DFT results

Crystal  Space group  Case  Method  Remark  Result
germanium-I  -  (C_Ge–N_Ge) defect complex, at the measured lattice, charge -3, C1 symmetry, local vibrational mode: the 4th highest of 5  r2SCAN  -  isotope shift of the harmonic wavenumber (¹⁵N in place of ¹⁴N at the defect's N) -1.9 cm-1; isotope shift of the harmonic wavenumber (¹³C in place of ¹²C at the defect's C) -13.3 cm-1
Mo3Al  Pm-3n, cubic  suspended (110)-oriented film, 0.61 nm in thickness,, slab of 7 atomic planes cleaved to leave Mo 0.87 Å above the underlying Al plane on each face, conduction along [1-10] at 300 K  r2SCAN  not checked against measurements; magnetic here, unlike the bulk, perhaps spuriously; functionals differ widely on its moments  ballistic conductance per width 3.20 G₀/nm; ballistic conductance per cross-sectional area 0.404 ×10¹⁵ S/m²; ratio to the bulk's ballistic conductance per area 0.814; ratio to the bulk's conductivity (at the same constant relaxation time) 0.557; share of the ballistic conductance in the majority spin channel 46 %
wurtzite GaN  P63mc  Fe on Ga's site next to interstitial Be, in its lowest form at each charge  HSE06  not checked against measurements  relaxation volume (charge 0) 10.5 Å³; slope of the formation energy with tensile biaxial strain in the (001) plane (charge 0) -211 meV/%; slope of the formation energy with tensile strain under uniaxial stress along [100] (charge 0, minimum over orientations) -72 meV/%; slope of the formation energy with tensile strain under uniaxial stress along [100] (charge 0, maximum over orientations) -70 meV/%
gas-phase oxidative addition TaHCp2 + GeH4 → TaH2(GeH3)Cp2  -  -  collision theory for hard spheres 5 Å across  not checked against measurements; no saddle was found, and the real rate may be far lower; needs a change of spin, so may be far slower; may be far slower at low pressure  log10 of an upper bound on the rate constant in cm³ molecule⁻¹ s⁻¹ (100 °C, singlet path, high-pressure limit) -9.6; log10 of an upper bound on the rate constant in cm³ molecule⁻¹ s⁻¹ (200 °C, singlet path, high-pressure limit) -9.5; log10 of an upper bound on the rate constant in cm³ molecule⁻¹ s⁻¹ (300 °C, singlet path, high-pressure limit) -9.5; log10 of an upper bound on the rate constant in cm³ molecule⁻¹ s⁻¹ (400 °C, singlet path, high-pressure limit) -9.4
S-doped BP (F-43m, 6.25% of P sites substituted, 2.7×10²¹ cm⁻³)  -  neutral dopants on a regular lattice, r2SCAN cell of the dopant-free crystal, SOC off  r2SCAN  the same calculation in HSE06 missed its lab check  Fermi level above the valence band edge 1.869 eV; optical effective mass of the electrons 0.455 m_e; unscreened plasma energy 2.85 eV
wurtzite ZnO doped with Zr (2.08% of cation sites), charge-compensated by cation vacancies (2.08% of cation sites)  -  0 GPa, Zn46ZrO48 quasirandom supercell, single configuration, one polar domain  LDA  not checked against measurements  elastic constant C11 207 GPa; elastic constant C12 130 GPa; elastic constant C13 113 GPa; elastic constant C33 214 GPa; elastic constant C44 37 GPa
near-interfacial V_O center in the SiO2 (amorphous)/β-Ga2O3(010) stack  -  0.9 Å into β-Ga2O3 from interface 1, site bonded to 3 Ga  HSE06  one site in one model  net spin moment (charge state 0) 0.00 μB; shortest distance across the vacancy, Ga-Ga (charge state 0) 2.58 Å
zinc blende ZnSe  F-43m, cubic  (Cl_Se–In_Zn) defect complex, ground-state structure at each charge state q  HSE06  the pair may not be bound; not checked against measurements  lowest principal value of the elastic dipole (positive if it expands the crystal) (charge +2, Fermi level at the valence band top) 8.4 eV; middle principal value of the elastic dipole (positive if it expands the crystal) (charge +2, Fermi level at the valence band top) 9.3 eV; highest principal value of the elastic dipole (positive if it expands the crystal) (charge +2, Fermi level at the valence band top) 9.3 eV
Ta-substituted R3m InGaZnO4 (In-site fraction 4%, dopant density 4.9×10²⁰ cm⁻³)  -  crystalline, Ga and Zn in distinct layers, ordered neutral dopants, lattice constants fixed at pristine r2SCAN values, SOC neglected  TASK on r²SCAN geometries  the same calculation in HSE06 missed its lab check  optical effective mass along c (undoped host with as many electrons in rigid bands) 0.444 m_e; optical effective mass perpendicular to c (undoped host with as many electrons in rigid bands) 0.415 m_e
Br-for-OH exchanged (1.7 nm⁻²) reconstructed amorphous InGaZnO4 with OH  -  recoil ejection of Br from the surface, Br bonded to 1 surface Ga atom and 0.85 Å lower than the highest atom, initial velocity along the outward normal, 1.16 nm² supercell, T = 0 K  r²SCAN+rVV10 on r²SCAN geometries  not checked against measurements; a learned potential made the glass  frozen-atom removal energy (to take neutral Br far away with every atom frozen) 4.15 eV
clean β-Si3N4(10-10) surface  -  Cl atom (bonded to Si of the surface; one of 2 alike) of reacted ZrCl4 (split into Cl2Zr (on N and Si) and 2 × Cl (on Si)), adsorbed at a surface density of 0.76 × 10¹⁴ per cm²  HSE06 ΔSCF on r²SCAN+rVV10 geometries  not checked against measurements; other products may be lower  core-level Cl 2p3/2 binding-energy shift (relative to Cl bonded to Zr in gaseous ZrCl4) -0.72 eV
a shorted capacitor of wurtzite Al0.67Sc0.33N (0001) between Mo(110) electrodes  -  8 cation planes thick, ordered alloy with zigzag chains of the rarer cation, bcc Mo strained to fit the film, abrupt single-domain model, with Al in place of the metal of the electrode's first plane at its top interface, polarized toward the top interface, planes counted from the interface that the polarization points away from  r²SCAN+rVV10  not checked against measurements; an electrode reconstructed  density of states at the Fermi level in cation plane 1 0.040 per eV per cation; density of states at the Fermi level in cation plane 2 0.0043 per eV per cation; density of states at the Fermi level in cation plane 3 0.00055 per eV per cation; density of states at the Fermi level in cation plane 4 7.9e-05 per eV per cation; density of states at the Fermi level in cation plane 5 0.00014 per eV per cation; density of states at the Fermi level in cation plane 6 0.00068 per eV per cation
inward diffusion of B at the Al-terminated γ-TiAl(110) surface  -  indices of the four-atom cell, 1.5 B atoms/nm², from its most stable site up to 2.15 Å deep to that 2.15 to 5 Å deep  BEEF-vdW + harmonic transition-state theory on rescaled rev-vdW-DF2 geometries and vibrations  not checked against measurements; a whole plane shifted sideways, so it may depend on the slab's size  log10 of the rate constant in s⁻¹ (200 °C) -10.2; log10 of the rate constant in s⁻¹ (300 °C) -6.1; log10 of the rate constant in s⁻¹ (400 °C) -3.2
clean monoclinic HfO2(-111) surface  -  surface Hf atom (bonded to 6 O, and to N of the adsorbate; 1.1 Å below the adsorbate-free surface's top heavy atom) beside intact adsorbed NF3, adsorbed at a surface density of 0.76 × 10¹⁴ per cm²  HSE06 ΔSCF on r²SCAN+rVV10 geometries  its lab check passed, but had no case like this; its calibration, in a metal, may not carry over; at best metastable, as a reacted form is lower; less sure for a transition metal in a compound  core-level Hf 4f7/2 binding energy (from the vacuum level of the adsorbate-free surface, calibrated to one measured line) 21.84 eV
amorphous gallium zinc oxide with an atomic Ga:Zn ratio of 5:1  -  Ga atom (neighbours O at 1.90, 1.93, 2.00 and 2.08 Å; H at 1.63 Å; nearest metal Ga at 2.85 Å; 1.63 Å from the defect) at interstitial H (charge -1; as H on metal; nearest metals Ga at 1.6 Å, Ga at 1.6 Å, Ga at 2.9 Å, Ga at 3.0 Å and Ga at 3.3 Å)  HSE06 ΔSCF on r²SCAN geometries  not checked against measurements; a learned potential made the glass; usually not the lowest form at this charge; without the cell's charged background, about 0.2 eV higher per unit of positive charge  core-level Ga 2p binding-energy shift (relative to its element's mean in the defect-free film) -0.02 eV
MgZnO2  Pmc21, orthorhombic  point defect Cu_Zn, ordered alloy, chemical potentials referenced to the elemental phases  rev-vdW-DF2 with HSE06 band edges  not checked against measurements  formation energy with Fermi level in mid gap 2.67 eV; most stable charge with Fermi level in mid gap 0.00 e
single magnesium adatom at the B-type step edge, with its triangular microfacet, on palladium (111)  -  -  transition-state theory on RPBE with PBEsol's prefactor  the same calculation in r2SCAN+rVV10 missed its lab check on barriers; the slab's magnetism may be an artefact  rate per path of hopping along the step's foot (25 °C) 3.1e+08 s⁻¹; rate per path of hopping along the step's foot (100 °C) 1.9e+09 s⁻¹; rate per path of hopping along the step's foot (250 °C) 1.5e+10 s⁻¹; rate per path of hopping along the step's foot (400 °C) 4.9e+10 s⁻¹
H2O on Ru(0001) with 2.9 preadsorbed PF3 per nm²  -  lateral cell area: 1.02 nm²  rev-vdW-DF2  this method missed its lab check on clean surfaces  adsorption energy (negative if bound) -0.74 eV; change in adsorption energy from the clean surface (positive if weaker) -0.13 eV
monoclinic zirconia  -  (Nb_Zr–O_i) defect complex, charge -2, spin 1/2, about C1 symmetry, nucleus: Zr with 8 O at 2.08 to 2.52 Å, 3.39 Å from the atom with the most spin  PBEsol on HSE06 geometries  hardly checked against measurements for such a metal; the isotropic part is numerically unsure by about 3 MHz; the isotropic part lacks core polarization  isotropic ⁹¹Zr hyperfine coupling a -15.6 MHz
gas-phase ligand exchange between VOCl3 and SiH2Cl2 to form VH(O)Cl2 and SiHCl3  -  -  transition-state theory with Eckart tunneling on PW6B95-D3(BJ)//ωB97X-D3(BJ)  not checked against measurements  log10 of the rate constant in cm³ molecule⁻¹ s⁻¹ (100 °C, high-pressure limit) -27.9; log10 of the rate constant in cm³ molecule⁻¹ s⁻¹ (200 °C, high-pressure limit) -25.2; log10 of the rate constant in cm³ molecule⁻¹ s⁻¹ (300 °C, high-pressure limit) -23.4; log10 of the rate constant in cm³ molecule⁻¹ s⁻¹ (400 °C, high-pressure limit) -22.2
beta-gallium oxide  C2/m, monoclinic  point defect Se_O, O site in a shell of 3 Ga, mean radius 1.91 Å, charge states +1 and 0 with net moments of 1 μB and 0 μB respectively  DD-r²SCAN  one charge is never the lowest (negative U); such values missed their lab check  emission width at 0 K (electron capture at charge +1) 0.49 eV
clean Si0.5Ge0.5(001)-(2×1) at the in-plane lattice constant of Si (−2.0% strain)  -  reaction N (adatom) + Si (top layer) → N (top layer) + Si (adatom) (an adatom's exchange into the top layer), lateral cell area of 2.36 nm²  transition-state theory on rev-vdW-DF2//r²SCAN+rVV10  not checked against measurements; a bare dimer is flat rather than buckled in some state; may be too high, as neighbouring dimers tilt alike at a saddle; one random arrangement of the alloy  log10 of the rate constant of crossing the barrier in s⁻¹ (from an intermediate, 400 °C) 5.8; log10 of the rate constant of crossing the barrier in s⁻¹ (from an intermediate, 600 °C) 7.5; log10 of the rate constant of crossing the barrier in s⁻¹ (from an intermediate, 800 °C) 8.6; log10 of the rate constant of crossing the barrier in s⁻¹ (from an intermediate, 1000 °C) 9.4
amorphous mixed oxide of indium, gallium and zinc in the atomic proportions 3:1:1  -  O atom (bonded to 2 In and 1 Ga at 1.84 to 2.18 Å), pristine, quenched model 6  r²SCAN with semicore states  such values missed their lab check; a learned potential made the glass  quadrupole coupling C_Q of ¹⁷O 3.78 MHz
amorphous gallium zinc oxide with an atomic Ga:Zn ratio of 2:1  -  O atom (bonded to 2 Ga and 1 Zn; 3.62 Å from the defect) at an O vacancy holding one H (charge -1; as H on metal; the missing O was bonded to 2 Ga and 1 Zn; nearest metals Ga at 1.7 Å, Zn at 2.0 Å, Ga at 2.5 Å, Zn at 3.0 Å and Ga at 3.1 Å)  r2SCAN  such values missed their lab check; a learned potential made the glass; metals trap two of the electrons  quadrupole coupling C_Q of ¹⁷O 6.31 MHz; field-gradient asymmetry η 0.38
Ir(111) (clean surface)  -  ordered monolayer of the amine C12H27N (R-NH2 → RNH2*, R = dodecyl), 4.49 molecules/nm², 2 per cell  r²SCAN+rVV10 on rev-vdW-DF2 geometries  not checked against measurements; a thicker slab probably binds a little more strongly  reaction energy per molecule (from the uncoated surface and the gas, negative if favourable) -2.14 eV
(110)-oriented silicon in which every top surface atom carries one F atom  -  etch step F2(g) → F (on the site's neighbour Si) + F (on the site's own Si), with the surface's Si-Si parted (the first reaction of F2 near the Si-Si back bond of (*Si)(*SiF)2SiF), 1.25 nm² slab model  r²SCAN+rVV10  not checked against measurements  adsorption energy before reaction (negative if bound) -0.16 eV; reaction energy (from the separated reactants to the product) -7.06 eV
Al(CH3)3Cl* + MoCl4* → Al(CH3)2Cl* + Mo(CH3)Cl4* on Mo(111)  -  -  RPBE//rev-vdW-DF2  this method puts whole depositions too far uphill  reaction energy (each species adsorbed separately) -1.36 eV
N on O's site near the interface of SiO2 on the polar faces of Al0.25Ga0.75N  -  5.5 Å into the amorphous SiO2 from interface 2, the N face, (000-1), of Al0.25Ga0.75N against SiO2, at a site bonded to 2 Si  HISS  one site in one model; not converged with the cell's size; an unsure charge correction; the same calculation in HSE06 missed its lab check  transition level above valence band of Al0.25Ga0.75N (+3/+2) 0.62 eV
reaction CuCl* + H* → Cu* + HCl* on Al-terminated θ-CuAl2(001) precovered with 19.2 H per nm²  -  lateral cell area: 1.46 nm²  harmonic transition-state theory on RPBE//rev-vdW-DF2  the surface itself rearranges; the layer rearranges into a higher form than its reference, and a lower one may exist  log10 of the forward rate constant in s⁻¹ (200 °C, per site at unit coverages) -10.2; log10 of the forward rate constant in s⁻¹ (300 °C, per site at unit coverages) -6.1; log10 of the forward rate constant in s⁻¹ (400 °C, per site at unit coverages) -3.3; log10 of the backward rate constant in s⁻¹ (300 °C, per site at unit coverages) -0.4
near-interfacial O_i defect in the SiO2-on-4H-SiC(11-20) structure  -  host a-SiO2, depth from interface 1: 0.6 Å, bonded neighbors: 2 Si at q = +2, 2 Si at q = -2  TASK  one site in one model; a metastable level in HSE06; its rebonding leaves an atom further out short of a bond; not converged with the cell's size; its depth differs with its charge; the same calculation in HSE06 missed its lab check  transition level above valence band of 4H-SiC (-1/-2) 1.63 eV
CHCC* → CCC* + H* on the Si-terminated Mo5Si3(110) surface  -  -  harmonic transition-state theory on optB88-vdW//rev-vdW-DF2  the same calculation in rev-vdW-DF2 missed its lab check on barriers  log10 of the forward rate constant in s⁻¹ (200 °C) 2.3; log10 of the forward rate constant in s⁻¹ (300 °C) 4.2; log10 of the forward rate constant in s⁻¹ (400 °C) 5.5; log10 of the backward rate constant in s⁻¹ (300 °C, per site at unit coverages) 2.9
reaction Rh(acac)(cod)* → Rh(cyclo[CCH2CH2CHCHCH2CH2CH])(acac)* + H* on Rh(211) precovered with 4.5 Si per nm²  -  1.78 nm² cell, acac: acetylacetonate, cod: 1,5-cyclooctadiene  optB88-vdW//rev-vdW-DF2  the same calculation in rev-vdW-DF2 missed its lab check on clean surfaces' barriers; the clean surface was searched harder than the layer; it binds differently on the clean surface  energy of the transition state less that on the clean surface, both relative to the gas 0.70 eV